Relaxed structures from a DFT study of interstitial H near the interface of amorphous Al2O3 on amorphous Si3N4

They can include metastable forms and reference structures, such as a clean host or a free molecule. Learned potentials proposed many of the starting structures, and made any amorphous part.

A periodic cell (Al104HN144O156Si108, net moment 1 μB), relaxed in HSE06:
513
Lattice="11 11 0 -11 11 0 0 0 22.616" pbc="T T T"
O 0.172 4.815 0.045
Si 0.893 6.283 0.167
Si -5.207 12.137 0.224
Si 5.866 12.137 0.2
N -4.436 13.679 0.209
N 6.676 13.675 0.194
Si 0.874 17.181 0.151
N 4.516 4.862 0.269
O 0.094 15.727 0.257
N 4.542 15.812 0.26
N 0.116 10.25 0.444
N -0.27 12.93 0.424
N 0.125 21.259 0.37
N -0.314 1.991 0.548
O 0.038 18.522 0.503
O -0.005 7.556 0.572
Si -0.885 8.921 0.727
Al 1.999 9.902 0.733
Si 6.031 15.199 0.723
Si -0.839 19.906 0.67
N 2.27 3.256 0.826
Al -9.022 9.91 0.753
N 2.29 14.216 0.782
Si -5.015 15.199 0.754
Si 0.567 3.452 0.94
Al -2.273 2.34 0.959
Al -2.208 13.361 0.958
O 8.61 11.537 1.118
O -2.412 11.562 1.101
Si -7.87 12.747 1.068
Si 3.183 12.742 1.063
N 2.19 6.046 1.214
N 2.205 17.016 1.177
Si 3.167 4.634 1.288
N 6.883 9.13 1.345
N 1.977 11.614 1.317
Si 3.163 15.605 1.268
Si 3.307 7.333 1.415
N -4.093 9.126 1.393
N -9.081 11.634 1.365
Si 3.296 18.31 1.41
Si 0.224 0.605 1.462
Si 0.312 11.665 1.512
N -2.197 6.032 1.7
N -2.235 17.024 1.658
N -4.954 11.568 1.803
N 6.09 11.592 1.795
N -8.526 8.675 2.024
N 2.482 8.697 2.014
Si -3.518 10.708 1.984
Si 7.496 10.675 1.968
N -1.484 19.974 2.239
H 0.194 3.881 2.291
N -4.572 4.654 2.332
N -1.501 8.995 2.284
N -4.58 15.664 2.335
N -6.316 6.992 2.399
N 4.686 7.009 2.39
Si -5.158 8.342 2.518
Si 5.85 8.357 2.499
N -6.973 12.877 2.54
N 4.043 12.872 2.545
Si -2.358 7.504 2.629
Si -2.357 18.492 2.591
N -2.215 3.149 2.702
Si -2.876 4.739 2.66
N -2.184 14.155 2.679
Si -2.863 15.737 2.659
N 3.678 4.506 2.987
Si -6.135 11.393 3.043
Si 4.912 11.411 3.025
N 3.679 15.478 2.967
N -0.096 0.287 3.127
N -6.172 9.577 3.133
N 4.825 9.602 3.105
N -0.08 11.33 3.144
Si 5.107 5.475 3.172
Si 5.094 16.449 3.156
N -3.922 7.478 3.343
N 7.078 7.491 3.322
Si -7.815 9.272 3.454
Si 3.185 9.311 3.452
Si 9.689 10.104 3.571
Si -1.309 10.15 3.589
N 8.074 10.748 3.631
N -2.917 10.795 3.633
Si -7.618 13.945 3.703
Si 3.367 13.935 3.712
N -8.134 10.949 3.88
N 2.833 10.96 3.898
N 1.673 2.505 3.962
Si -9.669 11.803 3.983
N 1.68 13.517 3.971
N -1.551 7.221 4.079
Si 1.326 11.85 4.056
N 0.353 15.941 4.129
N -1.58 18.199 4.054
N 0.433 4.999 4.283
Si -2.189 3.071 4.437
Si -2.148 14.109 4.433
N -2.58 15.96 4.444
N -2.558 4.952 4.461
N -5.4 11.728 4.54
N 5.605 11.717 4.545
Si -3.792 6.464 4.712
Si -0.87 16.821 4.688
Si -3.743 17.456 4.689
N -5.301 5.634 4.787
Si -0.966 5.83 4.751
N -5.291 16.663 4.787
Si 0.724 3.47 5.029
Si 7.205 11.407 4.967
Si -3.795 11.451 4.965
Si 0.702 14.581 4.973
N -8.25 8.806 5.116
N 2.756 8.809 5.113
N -0.96 9.516 5.158
N -0.97 20.495 5.154
N -3.324 13.196 5.293
N 7.667 13.17 5.309
N -6.989 13.797 5.34
N 4.02 13.793 5.346
N -0.789 2.808 5.489
N -0.772 13.802 5.492
Si -1.687 8.014 5.631
Si -8.284 10.504 5.577
Si 2.715 10.507 5.589
N -9.842 11.245 5.637
Si -1.684 18.979 5.594
N 1.164 11.259 5.686
Si -6.114 12.396 5.892
Si 4.886 12.391 5.895
N -3.379 7.478 6.007
N -3.378 18.48 5.999
N -0.755 6.682 6.231
N -0.75 17.69 6.205
N -3.801 10.312 6.332
N 7.199 10.307 6.346
Si -0.121 21.419 6.332
Si 5.209 5.546 6.411
Si -0.119 10.433 6.354
Si 5.193 16.527 6.418
N 1.494 3.754 6.515
Si 2.958 7.852 6.482
N 1.49 14.732 6.512
Si 2.951 18.84 6.48
N -7.196 11.291 6.611
N 3.808 11.286 6.623
Si 3.183 3.457 6.69
N -6.37 7.241 6.718
N 4.628 7.251 6.724
Si 3.159 14.442 6.692
Si -3.824 13.911 6.808
Si 7.163 13.898 6.821
N 3.784 4.974 7.035
N -1.26 11.515 7.046
N 9.738 11.51 7.032
N 3.78 15.957 7.05
Si -3.838 8.679 7.088
Si 7.179 8.669 7.091
Si -0.979 2.168 7.179
N 1.845 6.743 7.23
N -4.96 12.648 7.177
N 6.034 12.638 7.189
Si -0.966 13.181 7.166
N 1.846 17.738 7.228
N -4.725 15.387 7.258
N 6.275 15.381 7.261
Si -2.636 10.699 7.526
Si 8.364 10.694 7.539
Si 0.176 6.518 7.593
N -2.198 8.992 7.624
N 0.451 9.429 7.616
Si 0.166 17.51 7.566
N 0.45 20.437 7.61
N 8.789 9 7.665
N -2.385 2.89 7.821
N -7.807 8.986 7.836
N 3.188 8.99 7.842
N -2.382 13.887 7.82
N -7.519 13.534 8.113
N 3.487 13.531 8.127
Si 0.872 14.93 8.135
Si 0.869 3.938 8.157
Si 2.943 5.851 8.24
Si -6.445 7.999 8.245
Si 4.558 8.011 8.247
Si -7.476 11.837 8.211
Si 3.525 11.839 8.223
Si 2.93 16.84 8.241
N 0.255 2.387 8.454
N -0.311 5.085 8.481
N 0.249 13.386 8.473
N -0.311 16.079 8.467
N -4.816 8.427 8.562
N 6.183 8.437 8.566
Si -0.837 8.875 8.61
Si -9.173 9.654 8.624
Si 1.825 9.66 8.635
Si -0.833 19.867 8.611
N -8.958 11.326 8.806
N 2.042 11.328 8.822
Si -4.74 12.116 8.814
Si 6.257 12.113 8.825
N -0.333 7.379 8.974
N -3.396 11.033 9.031
N 7.614 11.051 9.043
Si -4.963 15.07 9.03
Si 6.025 15.069 9.035
N -0.309 18.375 8.965
N 2.15 4.611 9.064
N 2.142 15.604 9.071
N 3.821 6.891 9.389
N -6.236 11.491 9.367
N 4.765 11.487 9.383
N 3.818 17.882 9.387
Si -2.721 3.257 9.482
Si -2.712 14.255 9.48
Si 3.259 3.435 9.586
N -3.51 4.821 9.587
N -4.3 13.553 9.562
N 6.696 13.556 9.565
Si 3.252 14.433 9.596
N -3.503 15.818 9.587
Si 1.184 1.536 9.669
Si 1.179 12.543 9.684
Si -0.415 17.042 9.949
Si -0.427 6.051 9.964
N -1.095 9.802 9.96
N -6.338 15.317 9.992
N 4.659 15.309 10.012
N -1.087 20.795 9.967
Si -4.812 8.444 10.299
Si 6.192 8.451 10.302
N 1.598 9.153 10.265
N 1.604 20.155 10.258
Si -2.626 10.335 10.429
Si 8.384 10.338 10.434
N 2.325 2.459 10.612
N 2.328 13.459 10.636
Al -7.935 8.122 10.699
Al 3.067 8.129 10.701
N -1.653 3.086 10.809
O -4.711 6.756 10.849
O 6.3 6.76 10.841
N -6.306 9.107 10.822
N 4.697 9.114 10.843
N -1.654 14.085 10.819
Si -3.347 5.748 10.91
O -1.798 6.197 10.921
Si -6.425 10.85 10.937
Si -3.331 16.753 10.902
O -1.789 17.212 10.905
Si 0.298 21.056 10.948
N 0.265 0.844 10.954
Al 4.575 5.817 11.037
Si 0.289 10.054 10.953
Si 4.58 10.859 10.958
N 0.263 11.839 10.972
Al 4.562 16.81 11.047
O 0.717 5.952 11.066
O 0.71 16.916 11.071
N -3.526 9.052 11.204
N 7.474 9.063 11.208
Si -1.161 1.613 11.555
Si -1.169 12.609 11.562
N -2.361 11.448 11.653
N 8.647 11.454 11.66
O 3.439 6.911 11.943
O -7.755 11.122 11.896
O 3.253 11.13 11.927
O 3.433 17.905 11.945
N -5.323 11.419 12.117
N 5.681 11.438 12.137
Al -8.354 12.765 12.291
Al 2.657 12.778 12.321
Al -1.779 4.014 12.412
O -3.341 4.985 12.444
O -0.038 9.587 12.418
Al -1.772 15.005 12.429
O -3.323 15.997 12.439
O -0.016 20.614 12.423
O 4.975 5.176 12.789
Al 0.938 5.818 12.766
O 4.962 16.194 12.829
Al 0.939 16.811 12.772
Al -3.644 11.311 12.886
Al 7.367 11.32 12.9
Al -3.687 8.468 12.987
Al 7.307 8.473 12.988
O -7.008 13.771 13.034
O 3.994 13.783 13.105
O -1.173 2.347 13.166
O -0.443 4.732 13.228
O -1.2 13.328 13.176
O 1.981 4.448 13.314
O -0.429 15.706 13.26
Al -6.232 10.237 13.404
Al 4.772 10.247 13.421
Al -5.659 12.757 13.412
Al 5.355 12.767 13.446
O 1.995 15.463 13.375
Al -6.688 7.244 13.478
O -4.819 7.245 13.489
Al 4.301 7.272 13.473
O 6.161 7.251 13.475
O 1.423 1.713 13.678
O 1.132 7.199 13.727
Al -1.065 9.731 13.729
O 1.428 12.722 13.718
O 1.112 18.21 13.703
Al -1.06 20.719 13.724
Al -4.497 5.5 13.847
O -2.116 8.272 13.82
Al -4.502 16.503 13.822
O -2.12 19.27 13.81
Al 0.605 3.367 13.874
Al 3.68 4.409 13.891
O -7.057 8.858 13.882
O 3.932 8.877 13.914
O -4.378 9.854 13.9
O 6.624 9.857 13.907
O -3.925 12.789 13.901
O 7.093 12.792 13.928
Al 0.639 14.38 13.932
Al 3.685 15.423 13.973
O -2.263 10.916 14.244
O 8.747 10.912 14.244
O -6.505 11.594 14.474
O 4.495 11.599 14.498
O 3.798 6.178 14.759
Al -2.217 12.721 14.832
O 3.82 17.186 14.805
O 0.283 9.87 14.892
Al 8.821 12.712 14.865
O 0.27 20.858 14.896
Al 0.878 8.203 15.039
Al -10.006 11.54 15.025
Al 0.893 19.198 15.035
O -3.118 5.969 15.104
Al 0.994 11.549 15.061
O -5.028 15.299 15.146
O -3.132 16.98 15.087
O 5.978 15.294 15.18
Al -2.177 7.427 15.421
Al -2.176 18.425 15.414
O -2.223 3.411 15.531
O -2.263 14.428 15.489
O 0.537 3.595 15.628
O 3.426 3.683 15.577
Al -3.551 10.268 15.57
Al 7.489 10.266 15.576
O -0.495 1.257 15.693
O -0.516 12.262 15.707
O 0.553 14.572 15.705
O 3.404 14.699 15.697
O -0.467 7.392 15.98
O -8.651 11.122 16.037
O -0.468 18.395 15.97
O 2.345 11.145 16.108
Al -3.494 4.562 16.21
Al 3.092 6.749 16.233
O 2.188 8.276 16.222
Al -6.779 11.263 16.194
Al 4.287 11.284 16.218
Al -3.538 15.585 16.194
O 2.217 19.313 16.188
O -2.894 8.781 16.34
O 8.101 8.763 16.34
Al 3.109 17.795 16.271
O -2.875 11.871 16.413
O 8.196 11.854 16.441
O -5.006 10.668 16.456
O 6.053 10.707 16.455
Al -6.049 14.475 16.489
Al 4.977 14.478 16.537
Al 2.001 3.877 16.586
O 1.769 5.647 16.629
O 1.75 16.707 16.586
Al -0.888 3.525 16.695
Al -0.946 14.576 16.654
Al 1.972 14.957 16.704
O -6.139 12.77 16.874
O 4.913 12.775 16.91
Al 0.186 6.283 17.202
Al 0.159 17.289 17.2
Al 2.36 9.74 17.254
Al -8.76 9.774 17.291
Al -4.419 12.306 17.295
Al 6.66 12.31 17.316
O -1.234 16.188 17.337
O -1.165 5.158 17.377
Al 9.953 11.733 17.36
Al -1.119 11.826 17.351
O -4.228 14.205 17.357
O 6.865 14.178 17.359
O -4.147 5.656 17.61
O 4.154 6.832 17.625
O 4.005 10.132 17.595
O -7.087 10.159 17.613
O -4.226 16.677 17.562
O 4.166 17.791 17.679
O -1.254 2.428 18.03
O -1.471 13.494 17.953
O 1.677 3.128 18.082
O -1.45 10.21 18.057
O 9.524 10.156 18.114
O -6.511 15.192 18.073
O 4.617 15.152 18.137
Al 5.838 6.983 18.224
Al 8.197 8.939 18.249
Al -2.803 8.953 18.233
O -10.404 11.516 18.161
Al -5.137 6.935 18.268
O -4.649 8.587 18.3
O 6.353 8.614 18.309
O 1.481 14.441 18.32
O 0.444 11.869 18.361
O 1.374 9.394 18.619
Al -5.617 10.081 18.604
Al 5.442 10.126 18.65
O 1.313 20.091 18.582
O 0.886 6.607 18.793
O -2.031 7.432 18.83
O -4.323 11.369 18.829
Al -4.752 15.347 18.754
Al 6.405 15.27 18.775
O 0.804 17.348 18.82
O -2.064 18.41 18.829
O 6.751 11.39 18.862
Al 1.458 1.724 19.197
Al 3.638 6.207 19.243
Al -0.048 10.363 19.285
Al 3.678 17.186 19.325
Al -1.864 5.73 19.39
Al 1.469 12.935 19.428
Al -1.836 16.737 19.382
Al 0.044 21.183 19.371
Al -1.846 14.13 19.526
Al -7.098 14.351 19.584
O -3.136 15.457 19.607
O -3.041 4.438 19.683
O 3.26 12.798 19.702
Al 4.073 14.355 19.684
Al -1.259 2.949 19.754
O -0.529 4.608 19.8
O 5.336 6.128 19.817
Al 1.337 8.015 19.843
O -7.799 12.774 19.759
O -0.691 15.422 19.77
O 2.793 4.798 19.936
O -5.62 6.149 19.879
O 3.135 7.746 19.946
Al 1.089 15.767 19.907
Al 1.274 18.731 19.865
Al 1.059 5.239 20.015
O 2.959 15.749 19.984
O 3.086 18.673 20.034
O 7.959 9.398 20.14
O -2.996 9.453 20.075
O -6.486 10.129 20.15
O 4.53 10.185 20.171
O -5.398 14.434 20.174
O 5.768 14.353 20.203
Al -3.146 11.289 20.295
Al 8.004 11.269 20.307
O -2.968 13.081 20.348
O 0.265 2.343 20.419
O -0.146 8.857 20.383
O 8.314 13.053 20.413
O -0.133 19.654 20.424
O 9.84 11.104 20.497
O -9.533 11.22 20.537
O -1.242 11.314 20.457
Al -1.778 8.195 20.593
Al -1.791 19.14 20.616
O 1.379 11.536 20.693
Al -7.689 11.292 20.948
O 1.033 14.136 20.929
Al 3.326 11.358 20.953
O -1.898 6.477 21.102
O -1.926 17.407 21.086
O 1.197 6.575 21.203
Al -6.886 8.683 21.187
Al 4.118 8.711 21.165
Al -3.852 14.403 21.203
Al 7.357 14.362 21.159
O 1.14 17.246 21.162
Al 0.058 0.875 21.502
O -5.078 8.1 21.475
O 5.895 8.081 21.457
Al -0.085 11.534 21.702
Al 5.318 6.34 21.841
O 2.843 9.756 21.848
O -4.281 11.06 21.797
O 6.775 11.072 21.783
Al -5.656 6.339 21.855
O -8.03 9.756 21.979
Al 7.082 9.237 22.117
Al -3.949 9.248 22.183
O -4.18 16.256 22.205
O -2.185 3.778 22.334
O -4.148 5.327 22.266
O -2.132 8.801 22.28
O -2.244 14.706 22.276
O -2.134 19.722 22.293
N -6.854 12.211 22.406
N 4.206 12.204 22.399
Al -2.298 5.524 22.533
O -7.055 7.422 22.506
O 3.896 7.455 22.485
Al -2.288 16.458 22.523
Si 0.787 14.255 22.582
